Simulation summary

Na2Si4O9 [P-1] by r²SCAN+rVV10 -> mass per unit volume 2.50 g/cm^3, signed distance to the hull of all other phases (positive above) 44 meV per atom, cohesive energy 5.98 eV atom⁻¹; vs experiment: Na2Si4O9 (ertixiite, Pa-3): density = 2.35 g/cm³
TlTa12S8 [C2] by DFT-r2SCAN -> E_form -0.8 eV atom⁻¹